Computed values

* amorphous InGaZnO4 (cooled at 3 K/ps), Ga atom (bonded to 5 O; to 4 O without the defect; 2.37 Å from the defect) at interstitial H (charge -1; as a hydroxyl; nearest metals Ga at 2.4 Å, In at 2.6 Å, Ga at 2.7 Å, Ga at 2.9 Å and Zn at 3.1 Å): HSE06 on r2SCAN geometries (remark: such values missed their lab check; a learned potential made the glass; metals trap two of the electrons, and in HSE06 such forms are almost never as stable as charge +1) ⁷¹Ga NMR quadrupolar coupling parameter C_Q -19.2 MHz